Calculated properties

Ti4SiC2Sb (P-6m2); r²SCAN; volume 13.9 Å3/atom